DFT results

At the r2SCAN+rVV10 level, Ag3VSe4 [P-43m] (remark: without LO-TO splitting) shows a highest-frequency Γ mode without LO–TO splitting of 306 cm^-1.